formula & space group & method & remark & result & measured \\
\hline
cubic La2O3 & Ia-3 & PBE & doubtful: it includes the strain energy of another functional's geometry & enthalpy of formation -3.5 eV per atom & La2O3 (hexagonal, P-3m1): formation enthalpy -428.7 kcal/mol, or -3.718 eV/atom (298.15 K) \\
AlCsO2 & Fd-3m & PET-OMat-S (machine-learned potential) & - & bulk modulus B_0 87 GPa & - \\